First-principles data

Formula & Space group & System & Theory & Nearest-neighbor distance of Cu in bulk, q = -2 [Å] & net charge on the copper atom from Löwdin population analysis, for the bulk defect with total charge -2 [e] \\
\hline
InP (indium monophosphide) & F4̄3m & Cu substituting for In at the In-core 60° perfect dislocation, Burgers vector 1/2⟨110⟩, line along ⟨110⟩, glide plane (111), core structure: glide set, with a 5/7 ring and a single period, one defect per 16.7 Å of line & r2SCAN & 2.31 & 0.76 \\